DFT results

CsAgAu2S2 (#12), interstitial H atom | the study of a defect (r2SCAN+rVV10, against HSE06's band edges) | defect formation energy at mid-gap under the most favorable growth conditions: 2.02 eV | H⁺ interstitial formation energy at the valence band edge: 1.00 eV
Sn-doped Si(001) in H ambient (Δμ_H = −0.06 eV) | LDA | surface energy σ: 0.285 J m-2 | phase-boundary distance: 0.029 eV | energy change on segregation: -0.158 eV
Y3Nb2Si3 (#193) | GGA-PBE | calculated bandgap: 0.00 eV
LuRe2BC (#63) | LDA | calculated bandgap: 0.00 eV